First-principles data

## cadmium silicon diphosphide chalcopyrite, +1.2% uniaxial strain along [110]
DFT (r2SCAN) results
remark: without LO-TO splitting
highest optical phonon frequency at Γ: 476 cm^-1

## CaSF [#12], on the lattice of BaSF
DFT (r2SCAN) results
remark: without LO-TO splitting
highest optical phonon frequency at Γ: 473 cm^-1